Simulation summary

tetragonal Al4PtCoLi [P4/mmm]; GGA-PBE; density ρ: 5.94 g/cm³; atomization energy per atom: 4.27 eV per atom; N(EF): 0.48 per eV per atom
PmMg3Bi3 [P63/mmc]; r²SCAN; density ρ: 6.24 g/cm³; energy relative to competing phases: 46 meV atom⁻¹
Pt5SbTe4 [R3m]; r²SCAN; density ρ: 11.15 g/cm³; energy relative to competing phases: 33 meV atom⁻¹; atomization energy per atom: 4.35 eV per atom; N(EF): 0.44 per eV per atom
cubic WSr3O6 [Fm-3m]; r²SCAN; density ρ: 5.87 g/cm³; energy relative to competing phases: 145 meV atom⁻¹; atomization energy per atom: 5.89 eV per atom
tetragonal ZnNiC4N4 [P4_2/mcm]; r²SCAN; density ρ: 2.13 g/cm³; energy relative to competing phases: 239 meV atom⁻¹; atomization energy per atom: 5.41 eV per atom
hexagonal ordered U2Se0.5S0.5 [P-6m2]; r²SCAN; density ρ: 14.48 g/cm³; energy relative to competing phases: 23 meV atom⁻¹; atomization energy per atom: 5.60 eV per atom; N(EF): 1.40 per eV per atom
monoclinic Ti3Mn3O8 [C2/m]; r2SCAN+U; density ρ: 4.45 g/cm³; energy relative to competing phases: 20 meV atom⁻¹
hollandite TiO2 [I4/m]; r2SCAN+U; density ρ: 3.43 g/cm³; energy relative to competing phases: 65 meV atom⁻¹ [observed: density = 3.46 g/cm³ (hollandite TiO2(H))]
NaZn4As3 [Amm2]; r2SCAN+rVV10; density ρ: 5.16 g/cm³; atomization energy per atom: 2.43 eV per atom
rhombohedral Ta3LaBa3O12 [R3m]; r²SCAN; density ρ: 8.08 g/cm³; energy relative to competing phases: 42 meV atom⁻¹; atomization energy per atom: 6.92 eV per atom
VReBr2Cl4 [Cm]; r2SCAN+U; density ρ: 4.07 g/cm³
monoclinic UCd2O5 [C2/c]; r²SCAN; density ρ: 7.70 g/cm³; energy relative to competing phases: 22 meV atom⁻¹; atomization energy per atom: 5.01 eV per atom
monoclinic ZrK2Se3 [C2/c]; GGA-PBE; density ρ: 3.37 g/cm³; atomization energy per atom: 4.00 eV per atom
La5Ge3P [P63/mcm]; r²SCAN; density ρ: 5.94 g/cm³; energy relative to competing phases: 91 meV atom⁻¹; atomization energy per atom: 4.92 eV per atom; N(EF): 0.05 per eV per atom
tetragonal Co3P [I-4]; GGA-PBE; density ρ: 8.01 g/cm³; energy relative to competing phases: 89 meV atom⁻¹; atomization energy per atom: 4.98 eV per atom; N(EF): 1.06 per eV per atom
orthorhombic ordered Cd0.5Zn0.5S [Pmc2_1]; r2SCAN+rVV10; density ρ: 4.56 g/cm³; energy relative to competing phases: 12 meV atom⁻¹; atomization energy per atom: 3.15 eV per atom